Computed values

At the r2SCAN+U level, LiPb2NiO6 (lithium lead nickel oxide) [No. 1] shows a site moments (Ni) of 0.97 μB.

According to r²SCAN, Ba2Sr5Au4 intermetallic [No. 12] has a states at the Fermi level per eV per atom of its element (Ba 5d) of 0.87, a states at the Fermi level per eV per atom of its element (Sr 4d) of 0.48 and a states at the Fermi level per eV per atom of its element (Au 5d) of 0.024.

At the r²SCAN level, YAgSb2 [P4/nmm] shows a shear modulus of 32.5 GPa, a Young's modulus of 84.4 GPa, a Poisson ratio of 0.30, a density of 7.43 g/cm³, a hydrostatic bulk modulus of 68.2 GPa and a universal anisotropy index of 0.42.

According to r²SCAN, V8MoRu2 intermetallic [No. 12] has a unscreened plasma energy of free electrons of 4.87 eV, a least unscreened plasma energy over polarisations of 4.59 eV, a lowest plasmon of 10.71 eV, a sunlight absorbed by an opaque piece of 35 %, a daylight through a 10 nm film of 13 % and a width of hyperbolic range of 0.00 eV.

According to r²SCAN, Na2SrPuO4 (sodium strontium plutonium oxide) [No. 10] has an electron effective mass of 4.00 electron masses.

At the r²SCAN level, La4Au2In5 intermetallic [No. 10] shows a formation energy of -0.69 eV per atom.

At the r²SCAN level, Ca2AgAu4Ga3 [P-4m2] shows an electrons per atom (filled shells, Ag 4d) of 9.8, a band centre from the Fermi level (filled shells, Ag 4d) of -4.83 eV, an electrons per atom (filled shells, Au 5d) of 9.6, a band centre from the Fermi level (filled shells, Au 5d) of -5.05 eV, an electrons per atom (filled shells, Ga 4s) of 1.5 and a band centre from the Fermi level (filled shells, Ga 4s) of -6.49 eV.

At the r²SCAN level, Co6RhPt intermetallic [No. 187] shows a mean Bader basin volume (Co) of 10.3 Å³, a mean Bader basin volume (Rh) of 15.3 Å³ and a mean Bader basin volume (Pt) of 17.3 Å³.

According to r2SCAN+rVV10, LiAgSr2Br6 (lithium silver strontium bromide) [No. 146] has an electron effective mass of 0.38 electron masses.

At the r2SCAN+rVV10 level, BeTe (beryllium telluride) [No. 166] shows a hole mass (in the ab plane) of 0.36 m_e and a hole mass (along c) of 4.4 m_e.

According to r²SCAN, Co3Ga2Ge (cobalt gallium germanide) [No. 65] has a shear modulus of 79.0 GPa, a Young's modulus of 208 GPa, a Poisson ratio of 0.31, a density of 9.20 g/cm³, a hydrostatic bulk modulus of 186 GPa and a universal anisotropy index of 0.21.

At the r2SCAN+rVV10 level, C6H7NO3 [No. 11] shows an electron density of states mass of 2.9 m_e, an effective density of conduction states at 300 K of 1.2e+20 per cm³, a distance to the next conduction band of 0.76 eV, a hole mass of 2.8 m_e, a hole density of states mass of 3.7 m_e and an effective density of valence states at 300 K of 1.8e+20 per cm³.

According to r²SCAN, Sr4Ni3C5 (strontium nickel carbide) [No. 12] has a states at the Fermi level of 0.21 per eV per atom.

At the r²SCAN level, Y3Zn4Al7 intermetallic [No. 12] shows an electrons per atom (filled shells, Y 4d) of 2.5, a band centre from the Fermi level (filled shells, Y 4d) of -2.20 eV, an electrons per atom (filled shells, Zn 3d) of 9.9, a band centre from the Fermi level (filled shells, Zn 3d) of -7.83 eV, an electrons per atom (filled shells, Al 3p) of 2.5 and a band centre from the Fermi level (filled shells, Al 3p) of -3.28 eV.

According to r²SCAN, Ni4Au2Sn7 [C2/m] has an interband ε2 (3 eV) of 16 and an interband ε2 (5 eV) of 7.0.

At the r²SCAN level, HfTi4In5 intermetallic [No. 123] shows a nearest neighbours (Hf–Hf) of 3.01 Å, a nearest neighbours (In–In) of 3.01 Å and a nearest neighbours (Ti–Ti) of 3.01 Å.